Simulation summary

Σ85 (13 1 0)[001] symmetric tilt grain boundary in bcc W
functional: r2SCAN
remark: this method missed its lab check
grain boundary energy: 1.666 J/m²
excess volume per area: 0.15 Å

the (11-21)[1-100] symmetric tilt grain boundary in hcp Zr
functional: PBEsol
remark: the same calculation in r2SCAN missed its lab check
grain boundary energy: 0.228 J/m²

(11-21)[1-100] STGB in hcp Ti
functional: PBEsol
remark: the same calculation in r2SCAN missed its lab check; a lower structure may exist; may depend on the cell's size
grain boundary energy: 0.273 J/m²

[1-10] asymmetric tilt boundary Σ9 (552)/(-1-12) in fcc-Cu
functional: PBEsol
remark: the same calculation in r2SCAN missed its lab check; may depend on the cell's size
grain boundary energy: 0.861 J/m²

Σ31 (651)[-111] symmetric tilt grain boundary in CsCl-type RuAl
functional: PBEsol
remark: not checked against measurements
grain boundary energy: 1.571 J/m²

the Σ33 (441)[1-10] symmetric tilt grain boundary in fcc Rh
functional: RPBE
remark: the same calculation in r2SCAN missed its lab check; a lower structure may exist; may depend on the cell's size
grain boundary energy: 1.246 J/m²

Σ5 (310)[001] symmetric tilt grain boundary in rock-salt MgO
functional: PBEsol
remark: not checked against measurements
grain boundary energy: 1.617 J/m²

(11-28)[1-100] STGB in hcp Ru
functional: PBEsol
remark: the same calculation in r2SCAN missed its lab check
grain boundary energy: 2.265 J/m²